transition-state theory on rev-vdW-DF2//r2SCAN+rVV10 gives the reaction [C4H7O2]* + Hf(NMe2)4 → NMe2* + [C4H7O2]Hf(NMe2)3 (Hf(NMe2)4 = tetrakis(dimethylamido)hafnium) at a full inhibitor layer of butanoic acid (bound by nPrCOOH + OH* → C4H7O2* + H2O; 3.4 per nm²), less one molecule per cell, on amorphous SiO2 with 4.1 OH/nm² (supercell area 1.45 nm², p_gas = 10 Pa) (remark: not checked against measurements; a higher saddle may lie on the way; an unconfirmed saddle; one patch of a glass that a learned potential made; the slab has a lower form; with estimated vibrations) a log10 of the rate constant from the adsorbed state in s⁻¹ at 250 °C of 1.0.
transition-state theory on optB88-vdW//r2SCAN+rVV10 predicts that the reaction N-H* + MoCl5 → N-MoCl4* + HCl at a full inhibitor layer of benzotriazole (bound by benzotriazole + NH2* → C6H4N3* + NH3; 3.4 per nm²) on a-Si3N4 slab terminated by NH2 (4.3 nm⁻²) and NH (4.3 nm⁻²) (supercell area 1.16 nm², p_gas = 10 Pa) (remark: not checked against measurements; a higher saddle may lie on the way; an unconfirmed saddle; its edge-sharing tetrahedra may be unusually reactive; one patch of a glass that a learned potential made; the slab has a lower form; with estimated vibrations) has a log10 of the rate constant from the adsorbed state in s⁻¹ at 400 °C of -8.3.
transition-state theory on optB88-vdW//r2SCAN+rVV10 gives the reaction [C6H5N]H* + HfCl4 → [C6H5N]HfCl3* + HCl at a full inhibitor layer of aniline (bound by aniline + OH* → C6H6N* + H2O; 4.5 per nm²), less one molecule per cell, on amorphous Al2O3 with 7.2 OH/nm² (supercell area 1.11 nm², p_gas = 10 Pa) (remark: not checked against measurements; one patch of a glass that a learned potential made; the slab has a lower form; with estimated vibrations) a log10 of the rate constant from the adsorbed state in s⁻¹ at 250 °C of -3.0.